DFT results

| crystal | system | functional | remark | result |
|---|---|---|---|---|
| amorphous Ga2O3 | O atom (bonded to 3 Ga at 1.82 to 2.00 Å) (the lower in coupling of 2 such), defect-free, quenched sample 7 | r2SCAN with semicore states | such values missed their lab check; a learned potential made the glass | electric quadrupole coupling constant C_Q of the O-17 nucleus 5.91 MHz |
| amorphous mixed oxide of indium, gallium and zinc in the atomic proportions 1:1:2 | O atom (bonded to 1 In, 1 Ga and 2 Zn; 3.01 Å from the defect) at interstitial H (charge -1; as a hydroxyl; nearest metals Zn at 2.4 Å, Zn at 2.5 Å, Zn at 2.6 Å, Zn at 2.7 Å and In at 2.8 Å) | LAK on r2SCAN geometries | such values missed their lab check; a learned potential made the glass; it may ionize in a larger cell; metals trap two of the electrons, and in HSE06 such forms are almost never as stable as charge +1; the sign means little, as η is near 1 | electric quadrupole coupling constant C_Q of the O-17 nucleus -2.05 MHz |
| amorphous Ga-Zn oxide (Ga:Zn = 5:1) | O atom (bonded to 3 Ga; to 2 Ga without the defect; 2.51 Å from the defect) at an O vacancy (charge 0; the missing O was bonded to 3 Ga and 1 Zn; nearest metals Ga at 1.6 Å, Ga at 1.8 Å, Ga at 2.1 Å, Zn at 2.7 Å and Ga at 3.5 Å) | HSE06 on r2SCAN geometries | such values missed their lab check; a learned potential made the glass | electric quadrupole coupling constant C_Q of the O-17 nucleus -4.71 MHz |
| a-InGaO (In:Ga = 1:5) | O atom (bonded to 3 Ga; 3.64 Å from the defect) at an O vacancy with one H 4.1 Å away (charge +1; as H on metal; the missing O was bonded to 3 Ga; the metals nearest to the vacant site are Ga at 2.2 Å, Ga at 2.6 Å, Ga at 2.9 Å, Ga at 3.1 Å and Ga at 3.1 Å) | DFT (r2SCAN) | such values missed their lab check; a learned potential made the glass | electric quadrupole coupling constant C_Q of the O-17 nucleus 5.79 MHz; asymmetry parameter of the nuclear quadrupole interaction 0.13 |
| amorphous In-Ga-Zn oxide (In:Ga:Zn = 1:4:1) | O atom (bonded to 2 In and 1 Ga; 2.77 Å from the defect) at interstitial H (charge -1; as H on metal; nearest metals Ga at 1.8 Å, In at 1.9 Å, Ga at 2.2 Å, Ga at 3.2 Å and Ga at 3.3 Å) | DFT (r2SCAN) | such values missed their lab check; a learned potential made the glass; usually not the lowest form at this charge; includes a lasting rearrangement of the glass | electric quadrupole coupling constant C_Q of the O-17 nucleus 5.47 MHz; asymmetry parameter of the nuclear quadrupole interaction 0.05 |
| amorphous In-Ga-Zn oxide (In:Ga:Zn = 4:1:1) | O atom (neighbours Zn at 1.90 Å (which has 3 O), In at 2.11 Å (5 O), In at 2.14 Å (6 O), In at 2.46 Å (6 O); 2.28 Å from the defect) at an O vacancy (charge +2; the missing O was bonded to 2 In and 1 Zn; nearest metals In at 2.3 Å, Zn at 2.4 Å, In at 2.6 Å, Zn at 2.9 Å and In at 3.1 Å) | DFT (r2SCAN) | such values missed their lab check; a learned potential made the glass; the sign means little, as η is near 1 | electric quadrupole coupling constant C_Q of the O-17 nucleus 1.74 MHz; asymmetry parameter of the nuclear quadrupole interaction 0.97 |
| a-GaZnO (Ga:Zn = 1:1) | O atom (of a hydroxyl; neighbours Ga at 1.93 Å (which has 5 O), Zn at 1.98 Å (4 O), Zn at 2.31 Å (5 O); H at 0.972 Å; 0.97 Å from the defect) at interstitial H (charge -1; as a hydroxyl; nearest metals Zn at 2.4 Å, Ga at 2.4 Å, Zn at 2.4 Å, Zn at 2.6 Å and Ga at 3.2 Å) | HSE06 on r2SCAN geometries | such values missed their lab check; a learned potential made the glass; metals trap two of the electrons; includes a lasting rearrangement of the glass | electric quadrupole coupling constant C_Q of the O-17 nucleus -6.53 MHz; asymmetry parameter of the nuclear quadrupole interaction 0.33 |
| amorphous Ga-Zn oxide (Ga:Zn = 2:1) | O atom (bonded to 2 Ga and 2 Zn; 3.98 Å from the defect) at an O vacancy with two H 3.4 and 5.8 Å away (charge +2; as one H on metal and a hydroxyl; the missing O was bonded to 2 Ga and 1 Zn; the metals nearest to the vacant site are Ga at 1.7 Å, Ga at 2.0 Å, Zn at 2.2 Å, Ga at 3.3 Å and Zn at 3.4 Å) | HSE06 on r2SCAN geometries | such values missed their lab check; a learned potential made the glass; includes a lasting rearrangement of the glass | electric quadrupole coupling constant C_Q of the O-17 nucleus -2.95 MHz |